1. ordered Zr$_{2}$Sn$_{0.5}$Ge$_{0.5}$ (space group No. 74): rSCAN (remark: doubtful: it includes the strain energy of another functional's geometry) E$_{f}$ -0.6 eV per atom
2. Hf$_{3}$N$_{4}$ (space group No. 12): MS2 (remark: doubtful: it includes the strain energy of another functional's geometry) E$_{f}$ -1.8 eV per atom
3. ScAl$_{3}$Si$_{2}$O$_{10}$ (space group No. 34): r²SCAN+rVV10 E$_{f}$ -3.3 eV per atom
4. Pb$_{5}$CdS$_{6}$ (space group No. 164): HSE06 hybrid DFT E$_{f}$ -0.6 eV per atom
5. HfZrN2 (space group P-3m1): r2SCAN meta-GGA E$_{f}$ -1.9 eV per atom
6. Cu$_{2}$CdSiSe$_{2}$Te$_{2}$ (space group No. 5): SCAN+rVV10 (remark: doubtful: it includes the strain energy of another functional's geometry) E$_{f}$ -0.3 eV per atom
7. Cs$_{3}$ClBr$_{2}$ (space group No. 164): PBEsol+SOC E$_{f}$ -1.9 eV per atom
8. Ag$_{2}$CdSnSe$_{2}$Te$_{2}$ (space group No. 42): rVV10 (remark: doubtful: it includes the strain energy of another functional's geometry) E$_{f}$ -0.2 eV per atom
9. CsAg$_{2}$YCl$_{6}$ (space group No. 148): r2SCAN meta-GGA E$_{f}$ -1.8 eV per atom
10. SrMgAg$_{2}$Si$_{2}$ (space group No. 164): vdW-DF-cx E$_{f}$ -0.3 eV per atom
11. Rb$_{2}$V$_{2}$Br$_{5}$Cl (space group No. 38): DFT-LDA (remark: not the ground state; doubtful: it includes the strain energy of another functional's geometry) E$_{f}$ -1.5 eV per atom
12. PtRh$_{2}$Zn (space group No. 65): vdW-DF2 E$_{f}$ -0.2 eV per atom
13. GaAlSTeSe (space group No. 1): PBEsol+D3 E$_{f}$ -0.6 eV per atom
14. Ti$_{2}$W$_{3}$N$_{5}$ (space group No. 187): SCAN E$_{f}$ -0.9 eV per atom
15. In$_{2}$S$_{2}$BrI (space group No. 8): DFT-LDA E$_{f}$ -0.8 eV per atom
16. Mg$_{4}$Cd$_{2}$Te$_{5}$Se (space group No. 1): DFT (PBEsol) E$_{f}$ -0.7 eV per atom
17. In$_{2}$Al$_{3}$PAs$_{4}$ (space group No. 119): r²SCAN+D3(BJ)-ATM (remark: doubtful: it includes the strain energy of another functional's geometry) E$_{f}$ -0.5 eV per atom
18. SnBi$_{2}$Te$_{4}$ (space group No. 166): HSE06 hybrid DFT (remark: doubtful: it includes the strain energy of another functional's geometry) E$_{f}$ -0.3 eV per atom; vs experimental value: formation enthalpy = -170.5 kJ/mol, or -0.2524 eV/atom (298 K, EMF)
19. Zn$_{6}$S$_{2}$TeSe$_{3}$ (space group No. 1): DFT-LDA (remark: doubtful: it includes the strain energy of another functional's geometry) E$_{f}$ -0.7 eV per atom
20. C15 NbCo$_{2}$ (space group No. 227): RPA@r²SCAN E$_{f}$ -0.1 eV per atom; vs experimental value: formation enthalpy = -13.7 kcal/mol, or -0.198 eV/atom (298 K)
21. Ga3AlPBiAs2 (space group Pm): PET-MAD-S 1.6 (machine-learned potential) E$_{f}$ -0.3 eV per atom
22. Cd3ZnTe4 (space group Pmm2): r2SCAN meta-GGA E$_{f}$ -0.6 eV per atom
23. L12 Cu$_{3}$Ag (space group No. 221): DFT-LDA E$_{f}$ 0.1 eV per atom
24. ZrNbMoRu (space group No. 216): HSE06 hybrid DFT E$_{f}$ -0.4 eV per atom
25. HgCN$_{2}$ (space group No. 14): r²SCAN+rVV10 E$_{f}$ 0.4 eV per atom; vs experimental value: HgCN2 (phase not stated): formation enthalpy = 276 kJ/mol (298 K)
26. SnCd$_{4}$Se$_{2}$Te$_{3}$ (space group No. 160): HSE06 hybrid DFT E$_{f}$ -0.4 eV per atom
27. Hf$_{2}$SnSb$_{3}$ (space group No. 115): DFT-LDA E$_{f}$ -0.4 eV per atom
28. Zr$_{3}$Pd$_{2}$PtZn$_{3}$In$_{3}$ (space group No. 44): PET-OMAD-S (machine-learned potential) E$_{f}$ -0.5 eV per atom
29. TiCu3In4 (space group P4/mmm): r2SCAN meta-GGA E$_{f}$ 0.0 eV per atom
30. Al$_{2}$NP (space group No. 156): vdW-DF3-opt1 (remark: doubtful: it includes the strain energy of another functional's geometry) E$_{f}$ -0.8 eV per atom
31. YGa$_{3}$Al$_{2}$ (space group No. 164): r2SCAN meta-GGA E$_{f}$ -0.3 eV per atom
32. Pb$_{3}$Hg$_{2}$S$_{3}$Te$_{2}$ (space group No. 160): HSE06 hybrid DFT E$_{f}$ -0.3 eV per atom